## HfMoN2 (P-6m2), (11-20) facet, film 6.0 angstroms in thickness
PBE results
average nearest-neighbour interatomic distance: 2.072 Å
height difference between the highest and lowest nuclei in the film: 4.565 Å
shortest interatomic distance: 1.998 Å

## Ag2In3 (P-3m1), (10-10) surface, 4.1 Å film
PBE results
average nearest-neighbour interatomic distance: 2.920 Å
height difference between the highest and lowest nuclei in the film: 2.772 Å
shortest interatomic distance: 2.910 Å